1. BaWN₃ (space group P1), neutral V_{N} (site 4 of 6), 30-atom cell, chemical potentials of the pure elements: LDA (remark: doubtful: it includes the strain energy of another functional's geometry) formation energy 3.22 eV
2. HfPd₂Si₂ (space group I4/mmm), neutral Pd_{Hf}, 25-atom cell, chemical potentials of the pure elements: PET-OMAD-S (machine-learned potential) formation energy 2.27 eV